Computed values

Q: What does PBEsol give for monoclinic iron nickel oxide FeNiO2 [C2/m]?
A: The volume is 9.1 Å³ per atom.

Task: estimate the PBEsol result for Hg6ZnSeTe6 [R3m] (+2% uniaxial strain along [0001]).
Answer: volume 33.1 Å³ per atom

Task: estimate the PBE result for trigonal Al2AsBi [P3m1] (remark: doubtful).
Answer: elastic constant C44 21.91 GPa, Poisson's ratio (Hill average) 0.292, longitudinal speed of sound in a polycrystal 4.028 km/s, transverse speed of sound in a polycrystal 2.185 km/s and elastic Debye temperature 238.4 K

Q: What does PBE give for hexagonal tungsten molybdenum sulfide WMoS4 [P-6m2] (+0.5% biaxial strain in the (0001) plane) (remark: doubtful: it includes the strain energy of another functional's geometry)?
A: The energy relative to the unstrained cell is -2.962 meV/atom.

Task: estimate the HSE06 result for trigonal Zr3Si5C8 [P3m1].
Answer: theoretical band gap 1.51 eV

Task: estimate the r²SCAN result for CoCu [Pm-3m] (remark: doubtful: it includes the strain energy of another functional's geometry).
Answer: energy of formation 0.31 eV per atom

Task: estimate the TPSS result for orthorhombic NiCoGeSi [Pmn21].
Answer: density of states within about 0.2 eV of the Fermi level 0.332 states/eV per atom

Q: What does r²SCAN give for monoclinic hafnium zirconium niobium oxide HfZr2NbO8 [Cm]?
A: The density is 5.772 g/cm³, the mean distance to the nearest neighbour is 2.052 Å, the lattice constant a is 11.22 Å, the lattice constant b is 3.988 Å, the lattice constant c is 8.025 Å and the β of the conventional cell is 111.3 °.

Task: estimate the PBE result for monoclinic scandium aluminum nitride ScAlN2 [Pm].
Answer: mean electron mass 0.35 electron masses

Q: What does PBE give for cubic intermetallic Ba3Ni4Ga4 [I-43m]?
A: The energy of formation is -0.32 eV per atom.

Task: estimate the PBEsol result for cubic SrHF [F-43m] (+1.5% biaxial strain in the (001) plane) (remark: without LO-TO splitting).
Answer: top optical phonon 826 cm⁻¹

Q: What does PET-MAD-S 1.6 (machine-learned potential) give for monoclinic Sn4Ge4SeTe7 [Cm] (remark: without LO-TO splitting)?
A: The top optical phonon is 174 cm⁻¹.